DFT results

compound, space group, case, lab value, method, remark, formation energy [eV per atom]
AlW2, "Fmmm, orthorhombic", -, -, GGA-PBE, -, 0.02
calcium subnitride, "R-3m, rhombohedral", -, -, GGA-PBEsol, -, -0.86
YbTlSSe, "R3m, rhombohedral", -, -, MACE-MPA-0 (machine-learned potential), doubtful: it relaxed to a cell whose proportions differ from the given one's by over 8%, -1.09
InGaO2, -, 2D sheet, -, optB88-vdW, -, -1.26
In2Ga2P2BiSb, P3m1, 1 + 1 superlattice, -, DFT-LDA, -, -0.01
Mg3In3SiGe, "Pm, monoclinic", 1:1 superlattice, -, GGA-PBEsol, doubtful: it includes the strain energy of another functional's geometry, 0.02
IrPd, "Pmmn, orthorhombic", 2:2 superlattice, -, PET-OMAD-S (machine-learned potential), -, 0.05
zirconium(IV) chloride, "P2/c, monoclinic", -, "formation enthalpy = -979.8 kJ/mol (monoclinic, 298 K)", r2SCAN+D3(BJ), -, -2.14
Fe2Co3Ni3, "P-4m2, tetragonal", -, -, GGA-PBEsol, doubtful: it includes the strain energy of another functional's geometry, -0.03
zinc aluminum sulfide, -, 2D sheet, -, PET-MAD-S 1.6 (machine-learned potential), doubtful: it includes the strain energy of another functional's geometry, -1.07
Mo4S2Se5Te, P3m1, -, -, PBE+D3(BJ), -, -0.70
BiSbS3, -, 2D sheet, -, revPBE+D3(BJ), doubtful: it includes the strain energy of another functional's geometry, -0.38
molybdenum(IV) telluride, -, 2D sheet, -, r²SCAN, doubtful: it includes the strain energy of another functional's geometry, -0.28
Ti2MoWC2, "P3m1, trigonal", 1:1 superlattice, -, MACE-MPA-0 (machine-learned potential), -, -0.50
In4Ga2Sb3As3, Pmn21, 2 + 2 superlattice, -, DFT-LDA, -, -0.14
TiWSeS, "P3m1, trigonal", -, -, PET-OMAD-S (machine-learned potential), -, -0.66
NaLiTi4O6, "P-3m1, trigonal", 2:2 superlattice, -, GGA-PBE, -, -2.49
SnGeSeTe, "Pmc21, orthorhombic", -, -, DFT-LDA, doubtful: it includes the strain energy of another functional's geometry, -0.17
ZrAlFe4, "F-43m, cubic", 1:1 superlattice, -, MACE-MPA-0 (machine-learned potential), -, -0.30
Mn6AgZnC2, "P4/mmm, tetragonal", -, -, GGA-PBEsol, -, 0.04
Ni2SnBi, "P-3m1, trigonal", 4:4 superlattice, -, r²SCAN, -, -0.09
Ru2IrNi, "I4/mmm, tetragonal", -, -, r²SCAN, doubtful: it includes the strain energy of another functional's geometry, 0.10
MgZnCd2O4, Pm, 2 + 2 superlattice, -, GGA-PBE, -, -1.51
VGeSe4, "P-3m1, trigonal", 2:2 superlattice, -, PBE+D3(BJ), -, -0.40
CsRbSnCl6, "R-3m, rhombohedral", 2:2 superlattice, -, DFT-LDA, doubtful: it includes the strain energy of another functional's geometry, -1.71
TiWAl2Co2, "P-4m2, tetragonal", 2:2 superlattice, -, GGA-PBE, -, -0.24
CuAgGa2O4, "P3m1, trigonal", 1:1 superlattice, -, DFT-LDA, -, -1.26
AgCu3Ni2Al2, "Pmm2, orthorhombic", -, -, DFT-LDA, doubtful: it includes the strain energy of another functional's geometry, -0.20
TaNbCN, "P-6m2, hexagonal", 4:4 superlattice, -, DFT-LDA, doubtful: it includes the strain energy of another functional's geometry, -0.93
Cd2ZnHgSe2Te2, "Pm, monoclinic", 1:1 superlattice, -, PET-MAD-S 1.6 (machine-learned potential), -, -0.57
ZrHfO4, "Cmmm, orthorhombic", -, -, GGA-PBEsol, doubtful: it includes the strain energy of another functional's geometry, -3.49
CdHgZn2Se4, "P3m1, trigonal", 2:2 superlattice, -, GGA-PBE, -, -0.53